Computed values

Q: What does r2SCAN give for Al2TaNbO8 (aluminum tantalum niobium oxide) in Immm (remark: doubtful: the cell and its end members may not have kept one structure)?
A: The energy of mixing from AlNbO4 and AlTaO4 in the Cmmm structure is 0.157 meV/atom.